Calculated properties

As2 O8 Pd3 (P1̄) | r²SCAN | highest phonon frequency ω_max 899 1/cm | highest LO phonon frequency at Γ 899 1/cm | phonon band centre 383 1/cm | Debye temperature from the first moment of the phonon density of states 734 K | widest gap in the phonon density of states 60 1/cm | zero-point energy 71.1 meV/atom
Al1 H1 O4 Si1 (P2₁/c) | r²SCAN | highest phonon frequency ω_max 3045 1/cm | highest LO phonon frequency at Γ 3045 1/cm | phonon band centre 702 1/cm | Debye temperature from the first moment of the phonon density of states 1347 K | widest gap in the phonon density of states 1646 1/cm | zero-point energy 130.6 meV/atom
Li2Pt(OH)6 (P-3) | r²SCAN+rVV10 | highest phonon frequency ω_max 3632 1/cm | highest LO phonon frequency at Γ 3632 1/cm | phonon band centre 917 1/cm | Debye temperature from the first moment of the phonon density of states 1760 K | widest gap in the phonon density of states 2271 1/cm | zero-point energy 170.6 meV/atom
I4 K2 Rb1 Tl1 (P2/m) | r²SCAN+rVV10 | highest phonon frequency ω_max 138 1/cm | highest LO phonon frequency at Γ 138 1/cm | phonon band centre 68 1/cm | Debye temperature from the first moment of the phonon density of states 130 K | widest gap in the phonon density of states 7 1/cm | zero-point energy 12.6 meV/atom
marcasite-type FeP₂ | r²SCAN | highest phonon frequency ω_max 504 1/cm | highest LO phonon frequency at Γ 498 1/cm | phonon band centre 339 1/cm | Debye temperature from the first moment of the phonon density of states 650 K | widest gap in the phonon density of states 0 1/cm | zero-point energy 63.0 meV/atom
As2 Mg3 O8 (P2₁/c) | r²SCAN | highest phonon frequency ω_max 951 1/cm | highest LO phonon frequency at Γ 951 1/cm | phonon band centre 424 1/cm | Debye temperature from the first moment of the phonon density of states 813 K | widest gap in the phonon density of states 179 1/cm | zero-point energy 78.8 meV/atom
EuIr4In2Ge4 (I-42m) | r²SCAN (remark: may be too low, without LO-TO splitting) | highest phonon frequency ω_max 314 1/cm
As2 Fe2 Sr1 (I4/mmm) | r²SCAN (remark: may be too low, without LO-TO splitting) | highest phonon frequency ω_max 276 1/cm